[DFT-PBEsol] Cu2 Ni5 in #12: ρ = 9.403 g/cm3, average nearest-neighbor distance = 2.442 Å, cell parameter a = 10.75 Å, cell parameter along the b axis = 2.462 Å, c lattice constant = 6.054 Å, conventional unit-cell parameter β = 112.0 deg
[EAM (force field)] Pt8 W1 in #139: G_Hill = 49.82 GPa, Young's modulus (Voigt–Reuss–Hill average) = 140.0 GPa, second-order elastic constant C11 = 331.4 GPa, second-order elastic constant C12 = 189.5 GPa, second-order elastic constant C13 = 223.1 GPa, second-order elastic constant C33 = 286.0 GPa
[DFT-PBEsol] B2 Co1 Ga1 O6 in #148, Ga-site Sn (Sn_Ga), 1 in every 4 substituted (remark: doubtful: the cells may be in different spin or electronic states, so their differences needn't come from the stated change): cell parameter a = 4.621 Å, c lattice constant = 14.37 Å, lattice volume change on a per-atom basis = 8.341 %
[HSE03+SOC] Mg1 Pt2 Y1, film with its surfaces parallel to the (110) planes, about 7 Å thick, with indium in place of the outermost magnesium: electron work function = 4.0 eV
[DFT (LDA)] Al3 Mo1 Ti4 in #8, neutral antisite Mo on the Al sublattice (Mo_Al) (next to 4 Al, 2 Mo and 6 Ti), 32-atom supercell, elemental reference states (remark: doubtful: it includes the strain energy of another functional's geometry): formation enthalpy = 0.9 eV
[DFT-r2SCAN] HfZr4Zn5 in P4/mmm, (110) surface, 9.3 Å film: specific surface energy = 1.9 J/m²
[GLLB-SC] B1 Ga5 N6 in #189: CBM effective mass = 0.27 m0
[SevenNet-l3i5 (machine-learned potential)] Co1 Fe1 O6 Pt2 in #65: polycrystalline transverse sound velocity = 2.444 km/s, Debye temperature from elastic wave velocities = 369.7 K